Calculated properties

| compound | system | theory | remark | core-level Rh 3d5/2 binding energy (from the Fermi level, calibrated to one measured line) [eV] | core-level Rh 3d5/2 binding-energy shift (relative to the substrate's own line) [eV] | initial-state part of the Rh 3d5/2 shift (relative to the substrate's own line) [eV] | final-state (screening) part of the Rh 3d5/2 shift (relative to the substrate's own line) [eV] |
|---|---|---|---|---|---|---|---|
| Rh(111) (clean surface) | surface Rh atom (bonded to 9 Rh, and to Ru of the adsorbate; level with the adsorbate-free surface's top heavy atom) beside intact adsorbed RuO4, adsorbed at a surface density of 1.01 × 10¹⁴ per cm² | r²SCAN ΔSCF on r²SCAN+rVV10 geometries | its lab check passed, but had no case like this; partly dissociated, with a bond stretched by over 18%; at best metastable, as a reacted form is lower | 307.08 | -0.14 | -0.34 | 0.20 |